Simulation summary

According to PBEsol, a neutral In vacancy defect (Vac(In)) (site 2 of 2) in In2Al2BAs5 (P1, #1) (30 atoms per supercell) has a mean outward shift of the defect site's first shell of neighbours of -0.369 Å and a largest shift of a host atom of 0.523 Å.